Computed values

We ran LAK on r2SCAN geometries on an O atom (bonded to 3 In; 2.86 Å from the defect) at interstitial H (charge -1; as H on metal; nearest metals In at 1.9 Å, In at 2.0 Å, In at 2.9 Å, In at 3.1 Å and In at 3.3 Å) in amorphous In-Zn oxide (In:Zn = 5:1) (remark: such values missed their lab check; a learned potential made the glass; usually not the lowest form at this charge; includes a lasting rearrangement of the glass) and found that its ¹⁷O quadrupole coupling constant (C_Q) is 4.13 MHz.